DFT results

Calculations on triclinic C<sub>10</sub>H<sub>4</sub>N<sub>2</sub>S<sub>2</sub> in P-1 (biaxially strained by +1% in the (010) plane, cell otherwise fixed) with r²SCAN+D3(BJ) (remark: doubtful) yield a CBM effective mass of 2.21 m₀.